DFT results

crystal & system & functional & remark & result \\
\hline
Σ3 (111)[1-10] symmetric tilt grain boundary in L12 Al3Sc & 0 K tensile test along the boundary normal without Poisson contraction, 40-site bicrystal, smallest width 5.8 Å, boundary separation 12 Å, cutoff energy 450 eV, strain referenced to the pristine bicrystal length, tensile positive & r2SCAN & - & axial stress at an applied strain of 0% 0.2 GPa; axial stress at an applied strain of 3% 5.4 GPa; axial stress at an applied strain of 6% 9.2 GPa; axial stress at an applied strain of 9% 12.0 GPa; axial stress at an applied strain of 12% 13.8 GPa; axial stress at an applied strain of 15% 14.5 GPa \\
amorphous In-Ga mixed oxide with a molar In-to-Ga ratio of 2:1 & O atom (bonded to 2 In and 2 Ga; 3.04 Å from the defect) at interstitial H (charge +1; as a hydroxyl; nearest metals In at 2.4 Å, In at 2.4 Å, In at 2.7 Å, Ga at 2.7 Å and Ga at 2.9 Å) & r2SCAN & such values missed their lab check; a learned potential made the glass; the sign means little, as η is near 1 & ¹⁷O quadrupolar coupling constant C_Q -2.41 MHz; asymmetry η_Q of the quadrupole coupling tensor 0.98 \\
intermediate in the aqueous cleavage of the B-O bond of B(OH)2-OSi(OH)3 (a cluster model of borosilicate glass) by F⁻ & 2 further explicit waters, etchant at 1 mol/L, associative path; at this point: adduct & B3LYP-D4/C-PCM & - & length of the B–O bond to the leaving group 1.458 Å; B–F distance to the incoming group 1.452 Å; ∠(new ligand–central atom–leaving group) 107 ° \\
transition state of the gas-phase reaction Hf(MeCp)2(CH3)2 + HOSiH2OSiH2OH → Hf(OSiH2OSiH2OH)(MeCp)2(CH3) + CH4 & singlet path, step 1 of 2; path: direct proton transfer from the second OH; second reactant: a molecular model of a pair of neighbouring silanols; surface modeled: silica & ωB97X-D3(BJ) & - & imaginary frequency ν‡ (absolute value) 299 1/cm; r_Hf–O (extra reactant–reactant bond) 2.38 Å; Mayer bond order of the extra hafnium–oxygen bond connecting the two reactant fragments 0.30; r_Hf–H (extra reactant–reactant bond) 2.28 Å; Mayer bond order of the extra hafnium–hydrogen bond connecting the two reactant fragments 0.13; Hirshfeld charge of the first reactant fragment 0.05 e \\
magnesium- and zirconium-codoped wurtzite Al₀.₇₅Sc₀.₂₅N, with 2.08% and 2.08% of cation sites occupied, respectively & stress-free, single Al₃₄Sc₁₂ZrMgN₄₈ special quasirandom structure, lowest-barrier path found without constraints for polarization reversal in 48 formula units & HSE06 on r2SCAN+rVV10 geometries & not checked against measurements & polarisation switching barrier 70.1 meV per formula unit \\
reaction NH* → H* + N* on Al/Cu-terminated η2-CuAl(001) (axes b < c < a) & - & r2SCAN+rVV10//rev-vdW-DF2 & the same calculation in rev-vdW-DF2 missed its lab check & forward barrier E_a,fwd, referenced to the adsorbed reactant 1.80 eV \\
β-Si₃N₄(0001) terminated with 6.0 NH₂ and 6.0 NH groups per nm² & reaction N-H* + AlHMe2 → N-AlMe2* + H2 (first ligand exchange), A_cell = 1.50 nm² & rev-vdW-DF2//r2SCAN+rVV10 & not checked against measurements & E_ads before reaction (negative = bound) -1.49 eV; net energy change from isolated reactants to isolated products -1.10 eV; final-state energy with the by-product desorbed, referenced to the isolated reactants (best site found) -1.41 eV; pre-desorption reaction energy E_rxn (vs. separated reactants) -1.15 eV; desorption energy of the gas-phase product 0.06 eV \\
reaction [Rh(H₂O)₆]³⁺ + CH₂N₅⁻ ⇌ [Rh(CH₃N₅)(OH)(H₂O)₄]²⁺ + H₂O in aqueous solution & ligand, in any protonation state: 5-aminotetrazolate & LC-ωPBE-D3(BJ)/SMD//B3LYP-D4 with no outer waters & the same calculation in ωB97M-V/SMD missed its lab check; the method's mean absolute error on like measurements is 10.4 log units & binding constant expressed as log10 K at 25 °C 24.0 \\